Calculated properties

With r2SCAN molecular dynamics, we obtain for the recoil ejection of H2O from the surface of rearranged form of bare monoclinic HfO2(001), then modified (added HCl: 11.4 per nm²) (kick along the outward normal to the group H2O as a whole, which has 1 O-Hf bond to the surface and whose O lies 2.31 Å below the highest atom, 1.06 nm² cell at 0 K) (remark: not checked against measurements; may be off, as the trajectory didn't conserve energy well) a kinetic energy left in the outward centre-of-mass motion of H2O once free of the surface, estimated for a recoil of 1.796 eV of 0.03 eV.